{"compound": "Mo5Ge3", "space_group": "I4/mcm, no. 140", "method": "DFT (LDA)", "remark": "doubtful: it includes the strain energy of another functional's geometry", "formation energy from the elements [eV per atom]": -0.17}
{"compound": "ScIn2Al3N6", "space_group": "P3m1", "method": "DFT-PBEsol", "formation energy from the elements [eV per atom]": -0.93}
{"compound": "CuGeSSe", "space_group": "Pm, no. 6", "method": "LAK", "remark": "doubtful: it includes the strain energy of another functional's geometry", "formation energy from the elements [eV per atom]": -0.11}
{"compound": "InBN2", "space_group": "P3m1", "method": "DFT-PBE", "remark": "doubtful: it includes the strain energy of another functional's geometry", "formation energy from the elements [eV per atom]": 0.24}
{"compound": "PtNi3", "space_group": "R-3m, no. 166", "method": "DFT-PBE", "formation energy from the elements [eV per atom]": 0.02}
{"compound": "MoTaS2Se2", "space_group": "P-6m2, no. 187", "method": "rev-vdW-DF2", "formation energy from the elements [eV per atom]": -0.94}
{"compound": "Ga4Se3S", "space_group": "P3m1", "method": "rev-vdW-DF2", "formation energy from the elements [eV per atom]": -0.60}
{"compound": "Li2ScTaRh4", "space_group": "R-3m", "method": "DFT-PBEsol", "remark": "doubtful: it includes the strain energy of another functional's geometry", "formation energy from the elements [eV per atom]": -0.55}
{"compound": "Fe3Ru3Sc2C2", "space_group": "P-4m2, no. 115", "method": "PET-OMat-S (machine-learned potential)", "formation energy from the elements [eV per atom]": -0.23}
{"compound": "PdPtFe2", "space_group": "Pmmm, no. 47", "method": "PW91", "remark": "doubtful: it includes the strain energy of another functional's geometry", "formation energy from the elements [eV per atom]": -0.16}
{"compound": "Cu7Ni", "space_group": "Fm-3m", "method": "PET-OMat-S (machine-learned potential)", "formation energy from the elements [eV per atom]": 0.00}
{"compound": "TiIrCoRuSi8", "space_group": "Pmm2, no. 25", "method": "DFT-PBEsol", "formation energy from the elements [eV per atom]": -0.46}